Calculated properties

a C dangling bond (backed by three Si) near the interface of SiO2 on the polar faces of 4H-SiC, 0.8 Å into the 4H-SiC from interface 2, the C face, (000-1), of 4H-SiC against SiO2, total charge 0, reaction: C-H → bare C + H in a nearby bond
functional: HISS
remark: one path at one site in one model; the same calculation in HSE06 missed its lab check
energy barrier from the initial state to the transition state: 4.03 eV
backward barrier: 0.34 eV
ΔE = E_final − E_initial: 3.69 eV